monoclinic HfO2 [P21/c], Mg on Hf's site next to W on Hf's site, in its lowest form at each charge
functional: DD-r2SCAN
remark: not checked against measurements
relaxation volume ΔV<sub>rel</sub> of the -1 charge state, Fermi energy at the valence band edge: -3.3 Å3
ΔV<sub>rel</sub> (q = -1, E<sub>F</sub> = E<sub>C</sub>): -4.6 Å3